We ran DFT (r2SCAN) on a calcium atom occupying a thallium lattice site (CaTl) in ScTlS$_{2}$ in P6$_{3}$/mmc (1/8 substitution) and found that its length of lattice vector a is 3.772 Å, its length of lattice vector c is 14.98 Å, its average nearest-neighbor distance at the 6-coordinate dopant site is 2.972 Å and its relative change in volume per atom is -0.611 %.